When a Zn atom (neighbours O at 1.88, 1.91, 1.98 and 2.22 Å; nearest metal Zn at 2.93 Å; 3.91 Å from the defect) at interstitial H (charge +1; as a hydroxyl; nearest metals Zn at 2.5 Å, Ga at 2.5 Å, In at 2.6 Å, Zn at 2.6 Å and In at 2.9 Å) in amorphous form of InGaZnO4 is calculated with LAK on r2SCAN geometries (remark: such values missed their lab check; a learned potential made the glass; includes a lasting rearrangement of the glass), the quadrupole coupling C_Q of ⁶⁷Zn is 35.8 MHz and the field-gradient asymmetry η is 0.48.